When tetragonal Cr₂PbSrO₈ in I4̄m2, No. 119 is calculated with SCAN+rVV10, the formation energy is -2.1 eV per atom.

We ran r²SCAN on rhombohedral manganese(III) sulfide (Mn₂S₃) in R3̄c, No. 167 (remark: doubtful: it includes the strain energy of another functional's geometry) and found that its formation energy is -0.7 eV per atom.